DFT results

## FeCoSi [Pnma, No. 62]
r2SCAN results
formation energy from the elements: -0.26 eV per atom

## Fe5Cr(PO4)6 [C2/m], double counting: following, bands: pbesol, kelvin: 600
PBEsol+DMFT at 600 K, paramagnetic results
PM-phase electronic gap within DMFT: 2.13 eV
largest screened local moment along one axis from paramagnetic DMFT: 4.76 μB
maximum root-mean-square z component of the instantaneous local moment in DMFT: 4.78 μB

## Cu₂BeSnTe₄ [I4̄, No. 82]
r2SCAN results
net magnetic moment μ: 0.00 μB/atom

## TiGeSi [Fdd2, No. 43]
r2SCAN results
shear modulus: 107 GPa
elastic modulus: 254 GPa